Computed values

We ran r²SCAN+rVV10 on RbKTeSe4 [Cm, monoclinic] and found that its electron mass (at 20° from [101]) is 0.18 m_e, its electron mass (at 21° from [10−1]) is 2.3 m_e and its electron mass (along b) is 3.5 m_e.

We ran r²SCAN+U on Mg2MnWO6 [P21/c, monoclinic] and found that its electron mass (at 10° from [10−1]) is 1.7 m_e, its electron mass (at 27° from [101]) is 1.9 m_e and its electron mass (along b) is 2.6 m_e.

When SbBO3 [C2/c, monoclinic] is calculated with r²SCAN+rVV10, the electron mass (along b) is 1.4 m_e, the electron mass (at 9° from c) is 1.4 m_e and the electron mass (at 9° from the normal to the bc plane) is 8.7 m_e.

When CaV4O8 [C2/m, monoclinic] is calculated with r²SCAN+U, the electron mass (along a) is 2.1 m_e and the electron mass (along b) is 2.8 m_e.